formula	space group	system	method	result	lab value
HfO₂	#61	-	r²SCAN	lowest zone-center optical phonon frequency (negative if imaginary) 79.18 1/cm; average ε_∞ 4.558; static refractive index n(0) averaged over directions 2.135	HfO2 (phase not stated): electronic permittivity 4 (refractive index squared), refractive index 1.95 (infrared)
Pt₃Co₃Fe₂	#99	-	PW91	density of states N(E) averaged over approximately E_F ± 0.2 eV 0.817 states/eV per atom; spin polarisation of the electronic states near the Fermi level -34.73 %; maximum spin magnetic moment on a single atom 2.913 Bohr magnetons	-
Ga₃InB₄O₁₂	#155	(0001) biaxial strain, ε = -2.4%	HSE06@PBE	computed band gap 4.31 eV	-
SnSiC2	P63mc	-	GGA-PBEsol	CBM effective mass 0.35 m_0	-
Ni₂PdFe₂Mn	#8	(001) biaxial strain, ε = +1.2%	GGA-PBEsol	cell length a 8.130 Å; b lattice parameter 3.682 Å; lattice parameter c 5.087 Å; density 9.006 g cm⁻³; mean nearest-neighbor separation 2.468 Å; shortest Pd–X distance (X in the first shell) 2.533 Å	-
Al₈P₇N	#160	-	MACE-MPA-0 (machine-learned potential)	G_H 35.48 GPa; isotropic Young's modulus in the Voigt–Reuss–Hill (VRH) scheme 94.92 GPa; C11 141.8 GPa; C12 84.23 GPa; C13 59.40 GPa; C33 189.9 GPa	-
WTa	#65	-	r²SCAN	density of states N(E) averaged over approximately E_F ± 0.2 eV 0.711 states/eV per atom; average v_F 6.612 10⁵ m/s	-
GaSn	Imm2	+2% biaxial strain in the (001) plane	r²SCAN	computed band gap 0.00 eV	-
NbTaP₂	#25	Pmm2-type order, 38% pairs of dissimilar atoms	PET-OMAD-S (machine-learned potential)	formation enthalpy -1.07 eV atom⁻¹	-
Ge₃Si	#160	-	MACE-MPA-0 (machine-learned potential)	cell volume per atom 22.5 A^3/atom	-
V₂HF	#115	-	GGA-PBE	formation enthalpy -0.58 eV atom⁻¹	-
4H-SiC	-	-1% strain applied along the [0001] axis	HSE06	computed direct band gap 4.446 eV	unstrained SiC (cubic, F-43m): smallest direct gap 6.0 eV (300 K)